First-principles data

- Al(CH3)F* -> Al(CH3)* + F* on γ-TiAl(110) with Al termination: harmonic transition-state theory on rev-vdW-DF2 (remark: this method missed its lab check on barriers) log10 of the forward rate constant in s⁻¹ (200 °C) 8.5, log10 of the forward rate constant in s⁻¹ (300 °C) 9.3, log10 of the forward rate constant in s⁻¹ (400 °C) 9.9, log10 of the backward rate constant in s⁻¹ (300 °C, per site at unit coverages) 11.5
- dissociation of adsorbed CH4 into adsorbed CH3 and an adsorbed H atom on Si-terminated PtSi(011) (axes b < a < c): harmonic transition-state theory on r2SCAN+rVV10//rev-vdW-DF2 (remark: the same calculation in rev-vdW-DF2 missed its lab check on barriers) log10 of the forward rate constant in s⁻¹ (200 °C) -0.2, log10 of the forward rate constant in s⁻¹ (300 °C) 1.6, log10 of the forward rate constant in s⁻¹ (400 °C) 2.9, log10 of the backward rate constant in s⁻¹ (300 °C, per site at unit coverages) -8.6, log10 of the reaction probability per collision from the gas (300 °C) -9.9
- surface reaction CH2C(O)CHO_ads → CH2C(O)CO_ads + H_ads on single-crystal Cu(111): harmonic transition-state theory on r2SCAN+rVV10//rev-vdW-DF2 (remark: the same calculation in rev-vdW-DF2 missed its lab check on barriers) log10 of the forward rate constant in s⁻¹ (200 °C) 5.3, log10 of the forward rate constant in s⁻¹ (300 °C) 6.7, log10 of the forward rate constant in s⁻¹ (400 °C) 7.6, log10 of the backward rate constant in s⁻¹ (300 °C, per site at unit coverages) 9.3
- reaction Ta((CH3)3CN)(N(CH3)2)3* → Ta((CH3)3CN)(CH3NCH2)(N(CH3)2)2* + H* on Al-terminated Al3Ta(110) precovered with 15.1 H per nm², periodic surface cell of 1.86 square nanometres: harmonic transition-state theory on rev-vdW-DF2 (remark: this method missed its lab check on clean surfaces' barriers; may be too fast, as any rise to the separated fragments isn't counted) log10 of the forward rate constant in s⁻¹ (200 °C) -3.9, log10 of the forward rate constant in s⁻¹ (300 °C) -1.0, log10 of the forward rate constant in s⁻¹ (400 °C) 1.1, log10 of the reaction probability per collision from the gas (300 °C, if the layer doesn't block it) -12.5
- reaction Ru(Cp)* → Ru* + (Cp)* on Al-terminated RuAl(100): harmonic transition-state theory on optB88-vdW//rev-vdW-DF2 (remark: the same calculation in rev-vdW-DF2 missed its lab check on barriers; no saddle, and the path may rise further) log10 of the forward rate constant in s⁻¹ (200 °C) -0.5, log10 of the forward rate constant in s⁻¹ (300 °C) 1.8, log10 of the forward rate constant in s⁻¹ (400 °C) 3.5, log10 of the backward rate constant in s⁻¹ (300 °C, per site at unit coverages) 12.9
- the reaction MoO2Br2* + H* → MoO2Br* + HBr* on Mo(110) precovered with 5.3 H per nm², 1.12 nm² cell: harmonic transition-state theory on rev-vdW-DF2 (remark: this method missed its lab check on clean surfaces' barriers; it may split as it lands; no saddle, and the path may rise further; may be too fast, as any rise to the separated fragments isn't counted) log10 of the forward rate constant in s⁻¹ (200 °C, per site at unit coverages) -12.3, log10 of the forward rate constant in s⁻¹ (300 °C, per site at unit coverages) -7.7, log10 of the forward rate constant in s⁻¹ (400 °C, per site at unit coverages) -4.5
- the reaction CH3C(CH2)C(CH2)(CH3)O* + O* → CH3C(CH2)(O)C(CH2)CH2* + OH* on Ru(10-11): harmonic transition-state theory on rev-vdW-DF2 (remark: this method missed its lab check on barriers) log10 of the forward rate constant in s⁻¹ (200 °C, per site at unit coverages) -0.5, log10 of the forward rate constant in s⁻¹ (300 °C, per site at unit coverages) 1.9, log10 of the forward rate constant in s⁻¹ (400 °C, per site at unit coverages) 3.6, log10 of the backward rate constant in s⁻¹ (300 °C, per site at unit coverages) 2.6
- H atom transfer from adsorbed C2H5 to the Si-terminated NiSi2(111) surface, leaving C2H4*: harmonic transition-state theory on optB88-vdW//rev-vdW-DF2 (remark: the same calculation in rev-vdW-DF2 missed its lab check on barriers) log10 of the forward rate constant in s⁻¹ (200 °C) -4.0, log10 of the forward rate constant in s⁻¹ (300 °C) -1.0, log10 of the forward rate constant in s⁻¹ (400 °C) 1.1, log10 of the backward rate constant in s⁻¹ (300 °C, per site at unit coverages) 3.6
- formation of CH3C(O)CHC(CH2)O* + OH* from acac* + O* on the Rh(111) facet, acac: acetylacetonate: harmonic transition-state theory on RPBE//rev-vdW-DF2 log10 of the forward rate constant in s⁻¹ (200 °C, per site at unit coverages) 2.6, log10 of the forward rate constant in s⁻¹ (300 °C, per site at unit coverages) 4.5, log10 of the forward rate constant in s⁻¹ (400 °C, per site at unit coverages) 5.9, log10 of the backward rate constant in s⁻¹ (300 °C, per site at unit coverages) 4.0
- H atom transfer from adsorbed CH3C(CH2)CH2 to the Si-terminated Mo3Si(110) surface, leaving CH3C(CH)CH2*: harmonic transition-state theory on r2SCAN+rVV10//rev-vdW-DF2 (remark: the same calculation in rev-vdW-DF2 missed its lab check on barriers) log10 of the forward rate constant in s⁻¹ (200 °C) 4.0, log10 of the forward rate constant in s⁻¹ (300 °C) 5.4, log10 of the forward rate constant in s⁻¹ (400 °C) 6.4, log10 of the backward rate constant in s⁻¹ (300 °C, per site at unit coverages) 6.6
- BH2N(C(CH3)(NCH3))(CH3)* → Me-amd* + BH2* on the Ir(111) surface, Me-amd: N,N'-dimethylacetamidinate: harmonic transition-state theory on r2SCAN+rVV10//rev-vdW-DF2 (remark: the same calculation in rev-vdW-DF2 missed its lab check on barriers; a bond is so stretched that an adsorbate may be little more than its pieces; only an estimate, as no saddle converged; further bonds break past the saddle) log10 of the forward rate constant in s⁻¹ (200 °C) 5.5, log10 of the forward rate constant in s⁻¹ (300 °C) 7.0, log10 of the forward rate constant in s⁻¹ (400 °C) 8.1
- CHNH2_ad → CNH2_ad + H_ad on the (010) facet of ScSi terminated by both Sc and Si (axis lengths c < a < b): harmonic transition-state theory on r2SCAN+rVV10//rev-vdW-DF2 (remark: the same calculation in rev-vdW-DF2 missed its lab check on barriers; the program warned about an electronic state) log10 of the forward rate constant in s⁻¹ (200 °C) 3.8, log10 of the forward rate constant in s⁻¹ (300 °C) 5.4, log10 of the forward rate constant in s⁻¹ (400 °C) 6.6, log10 of the backward rate constant in s⁻¹ (300 °C, per site at unit coverages) 4.3